Simulation summary

[BEEF-vdW on rev-vdW-DF2 geometries] bare Ta(110), ordered monolayer of the carboxylic acid C13H23F3O2 (R-COOH → RCOO* + ½ H2, R = 12,12,12-trifluorododecyl), 4.35 molecules per nm², 1 per cell (remark: not checked against measurements; a carboxylate has bent over, and binds through its carbon too): ΔE_rxn per molecule (vs uncoated surface + gas, negative if favourable) = -3.68 eV
[optB88-vdW on rev-vdW-DF2 geometries] clean Rh(111), ordered monolayer of C6H6O (R-OH → RO* + ½ H2, R = phenyl), 3.22 molecules per nm², 1 per cell (remark: not checked against measurements): ΔE_rxn per molecule (vs uncoated surface + gas, negative if favourable) = -0.92 eV